1. ordered ZrS1.5Te0.5 [Pmn2_1, #31]: rev-vdW-DF2 (remark: doubtful) density of states within about 0.4 eV of the Fermi energy 0.369 states/eV per atom
2. Pd3Fe [Pm-3m, #221], same cell size and shape as Ni3Fe: DFT (PBEsol) C12 601.5 GPa, C44 302.1 GPa, maximum local spin moment 2.755 μB, Hill-averaged Poisson ratio 0.367, longitudinal sound speed in the polycrystalline material 7.961 km s⁻¹, polycrystalline transverse sound velocity 3.650 km s⁻¹ [lab value: unstrained Pd3Fe (Cu3Au type, Pm-3m): ordered moment = 2.86 μB (for Fe)]
3. zinc-blende CdSe: DFT (PBE) formation energy -0.58 eV atom⁻¹ [lab value: CdSe (hexagonal, P63mc): formation enthalpy = -136 kJ/mol, or -0.705 eV/atom]
4. Mo2N [I41/amd]: DFT (PBE) density of states within about 0.2 eV of the Fermi energy 0.662 states/eV per atom